an isolated Fe⁰–Mo⁰ atom pair (lowest-energy spin-unrestricted solution found) was studied in scalar-relativistic r2SCAN, where its expectation value of the S² operator with the atoms 1.2 Å apart equals 2.34, its expectation value of the S² operator with the atoms 1.3 Å apart equals 2.31, its expectation value of the S² operator with the atoms 1.4 Å apart equals 2.23, its expectation value of the S² operator with the atoms 1.5 Å apart equals 2.16, its expectation value of the S² operator with the atoms 1.6 Å apart equals 2.11 and its expectation value of the S² operator with the atoms 1.8 Å apart equals 3.11.
The reaction O-H* + RuCp2 → O-Ru(C5H5)* + CpH (RuCp2 = bis(cyclopentadienyl)ruthenium) on amorphous Al2O3 surface with an OH density of 7.2 nm⁻² (1.11 nm² periodic slab model) was studied in rev-vdW-DF2//r2SCAN+rVV10 (remark: not checked against measurements; one patch of a glass that a learned potential made; the slab has a lower form), where its ΔE, separated reactants → adsorbed products equals 0.62 eV, its overall reaction energy, separated reactants to separated products equals 1.62 eV and its energy required to desorb the gaseous product equals 1.00 eV.